Simulation summary

crystal; space group; theory; net moment [μB per atom]
Cs2Sc2UTe6; C2/m, No. 12; r²SCAN+rVV10; 0.0
Pa4H15; I-43d, No. 220; r²SCAN; 0.3
Y8PtSb3Te4; R-3m, No. 166; r²SCAN+rVV10; 0.1
Y3Co2Ag; P4/mmm, No. 123; r²SCAN; 0.0